| formula | symmetry | method | result |
|---|---|---|---|
| F11Np2Sn | Ibam, #72 | r2SCAN+U | average Bader charge of Np 2.68 e; average Bader charge of Sn 2.89 e; average Bader charge of F -0.75 e |
| C3N3Ra3Rh | P6_3/m, #176 | r²SCAN | average Bader charge of Ra 1.49 e; average Bader charge of Rh -0.37 e; average Bader charge of C 0.31 e; average Bader charge of N -1.68 e |
| SnSr2Zn3 | Fmmm, #69 | r²SCAN | average Bader charge of Sr 1.37 e; average Bader charge of Zn -0.52 e; average Bader charge of Sn -1.17 e |
| K2NaInBr6 | P21/c | r2SCAN+rVV10 | average Bader charge of K 0.86 e; average Bader charge of Na 0.87 e; average Bader charge of In 1.55 e; average Bader charge of Br -0.69 e |
| Ag2Mn3O8 | C2/m, #12 | r2SCAN+U | average Bader charge of Ag 1.03 e; average Bader charge of Mn 1.99 e; average Bader charge of O -1.00 e |
| Sr11CaSb9 | Iba2 | r2SCAN+rVV10 | average Bader charge of Sr 1.38 e; average Bader charge of Ca 1.34 e; average Bader charge of Sb -1.83 e |
| HfY5Zn6 | Immm, #71 | r²SCAN | average Bader charge of Y 1.46 e; average Bader charge of Hf 1.08 e; average Bader charge of Zn -1.40 e |
| AgAuCl6Cs2 | I4/mmm, #139 | r2SCAN+rVV10 | average Bader charge of Cs 0.88 e; average Bader charge of Ag 0.69 e; average Bader charge of Au 0.78 e; average Bader charge of Cl -0.54 e |